Simulation summary

Task: estimate the DD-PBE0 on HSE06 geometries result for a P_N center in AlN (aluminium nitride) (q = +1, S = 1/2, approximately C_3v symmetry).
Answer: net spin on all the Al atoms 0.13 electrons, net spin on all the N atoms 0.36 electrons and net spin on all the P atoms 0.51 electrons

Q: What does HSE06 give for a La_Al center in α-aluminum(III) oxide (spin-1/2 center with charge +1 and roughly C1 symmetry)?
A: The net spin on all the Al atoms is -0.01 electrons, the net spin on all the La atoms is 0.03 electrons and the net spin on all the O atoms is 0.98 electrons.